Computed values

compound, system, method, remark, result
amorphous SiO2 film surface with an areal OH density of 4.1/nm², "methoxo(methyl)bis(methylcyclopentadienyl)hafnium adsorbed on a full inhibitor layer of trimethoxy(propyl)silane (bound by Si(nPr)(OMe)3 + H* → SiC5H13O2* + CH4O; 2.8 per nm²), less one molecule per cell,, surface cell area 1.45 nm²", r²SCAN+rVV10, one patch of a glass that a learned potential made; the slab has a lower form, "closest C···H contact, C of the molecule to H of an inhibitor 2.62 Å; vertical position of the precursor's Hf atom relative to the topmost non-hydrogen atom of the unperturbed layer, positive above 0.6 Å; Bader charge of the adsorbate 0.01 e"
bare Ru(0001) surface, "bis(ethylcyclopentadienyl)ruthenium adsorbed on a full inhibitor layer of hexanethiol (bound by HexSH → C6H13S* + ½ H2; 5.7 per nm²), surface cell area 1.57 nm²", r²SCAN+rVV10, -, "closest C···H contact, C of the molecule to H of an inhibitor 2.62 Å; vertical position of the precursor's Ru atom relative to the topmost non-hydrogen atom of the unperturbed layer, positive above 3.9 Å; Bader charge of the adsorbate 0.01 e"